At the DD-PBE0 on HSE06 geometries level, the V_O–Ga_Zr complex in monoclinic ZrO₂ (charge +2, spin 1/2, on the O site with 3 Zr at a mean 2.09 Å, about C1 symmetry, nucleus: Zr with 7 O at 2.03 to 2.68 Å, 2.68 Å from the atom with the most spin) (remark: the isotropic part lacks core polarization) shows an axial hyperfine parameter b of ⁹¹Zr (defined by A∥ = a + 2b) of 0.18 MHz.